- SrCaFe2As2F2 (space group P4mm): r2SCAN meta-GGA bulk modulus K 69 GPa
- CaYAgS3 (space group Cmcm): r2SCAN meta-GGA shortest Ag–S distance 2.48 Å, shortest Y–S distance 2.77 Å, shortest Ca–S distance 2.83 Å
- Sc4CoRh2Zn (space group R-3m): r2SCAN meta-GGA density of states at the Fermi level 0.39 per eV per atom
- Rb3AgPu2S6 (space group C2/m): HSE06 hybrid DFT calculated energy band gap 1.4 eV
- Ta3W2Mo3 (space group Pmmm): r2SCAN meta-GGA worst-axis resistivity scaling figure of merit ρ0 × λ 9.07 ×10⁻¹⁶ Ω m²
- Mg2Ir5B2P (space group P4/mbm): r2SCAN meta-GGA number of 5d electrons per iridium atom in filled states 8.0, DOS-weighted average of E − EF over occupied Ir 5d states -3.87 eV, number of 2p electrons per boron atom in filled states 2.7, DOS-weighted average of E − EF over occupied B 2p states -5.80 eV, number of 3p electrons per phosphorus atom in filled states 3.5, DOS-weighted average of E − EF over occupied P 3p states -6.24 eV
- WAl3 (space group C2/m): r2SCAN meta-GGA elastic stiffness constant C44 133 GPa, elastic stiffness constant C55 90.7 GPa, elastic stiffness constant C66 134 GPa, elastic stiffness constant C15 -2.3 GPa, elastic stiffness constant C25 0.0 GPa, elastic stiffness constant C35 -23.2 GPa
- PbCu2SiS4 (space group P3221): r2SCAN shifted to the HSE06 gap + spin-orbit coupling refractive index extrapolated to infinite wavelength 2.79, optical dielectric constant 7.80, 589 nm refractive index 3.18, birefringence in the long-wavelength limit 0.059, optical birefringence at 589 nm 0.085, direct absorption onset at α = 1 μm⁻¹ 1.91 eV